DFT results

We ran r2SCAN+rVV10 on the band of the rock of CH2 bonded to C and N (mixed with the rock of CH3 bonded to C; one mode per cell) at the reacting site after the step Si-H* + Hf(NEtMe)4 → Si-NEtMe* + HfH(NEtMe)3 on Si(100)-(2×1):H with one H bonded to each Si of every dimer (1.2 nm² cell) (remark: the product may have lower forms) and found that its contribution of the assigned motion to the band is 47 %.